First-principles data

Compound & Symmetry & Functional & Result \\
\hline
ThSbTe & P4/nmm, #129 & r2SCAN+rVV10 & Th 6d projected DOS at the Fermi level (states/eV per Th atom) 0.45; Th 5f projected DOS at the Fermi level (states/eV per Th atom) 0.41; Sb 5s projected DOS at the Fermi level (states/eV per Sb atom) 0.028; Sb 5p projected DOS at the Fermi level (states/eV per Sb atom) 0.21; Te 5s projected DOS at the Fermi level (states/eV per Te atom) 0.007; Te 5p projected DOS at the Fermi level (states/eV per Te atom) 0.044 \\
TaMnP & P$\bar{6}$2m, #189 & r2SCAN meta-GGA & Mn–P nearest-neighbor distance 2.35 Å; Ta–P nearest-neighbor distance 2.58 Å \\
MoOF & P3m1, #156 & r2SCAN+U+rVV10 & AFM–PM transition temperature T$_{N}$ 108 K; mean-field critical temperature 137 K; Weiss constant θ 1.4 K; bandwidth of the spin-wave dispersion 29 meV; spin-wave velocity v$_{sw}$ (maximum) 7.1 km s⁻¹; minimum magnon velocity v$_{min}$ 4.9 km s⁻¹ \\
RbNdTe2 & R-3m & r2SCAN+rVV10 & bulk modulus divided by modulus of rigidity 1.66; longitudinal sound velocity 3.23 km s⁻¹; S-wave velocity V$_{S}$ 1.87 km s⁻¹; Debye-averaged speed of sound 2.07 km s⁻¹; T$_{D}$ 182 K; minimum lattice thermal conductivity κ$_{min}$ 0.34 W/m·K \\